First-principles data

At the r²SCAN+rVV10 level, the reaction Si-CH3 + CH3OH → Si-OCH3 + CH4 of one molecule with one Si-CH3 bond in amorphous SiC:H with a hydrogen content of 42 at.% (simulation cell Si40C44H60) (at one 1.85 Å bond picked for a low transition state, with the attacked Si bonded to 4 C, and the leaving C to 3 H and 1 Si at angles of 105°, 111° and 116° to the bond, in the product) (remark: the glass is a bond-switching model) shows a r(Si_attacked–O_molecule) of 1.66 Å.